[r2SCAN+rVV10] CaLaGa4 [P6/mmm, hexagonal], (0001) face: surface energy σ = 1.2 J m⁻²
[r²SCAN] Cu3Sn2Si3P6 [I-43m], (110) surface (remark: may be polar): surface energy σ = 0.8 J m⁻²
[r2SCAN+D4] zirconium [R-3m, rhombohedral], (11-23) face: surface energy σ = 1.8 J m⁻² [measured: Zr (α (hcp), P63/mmc): mean surface energy 1.9 J/m²]
[r²SCAN] RbBaYWO6 [P4/nmm, tetragonal], (001) face: surface energy σ = 0.9 J m⁻²